Simulation summary

| crystal | symmetry | system | method | remark | ionization energy [eV] |
|---|---|---|---|---|---|
| α-CdSO4 | Pmn21, no. 31 | (100) surface plane, 6.5 Å thick layer | r²SCAN | - | 7.95 |
| 1T-PtSSe | - | atomically thin sheet, 1L | GGA-PBE | doubtful | 6.34 |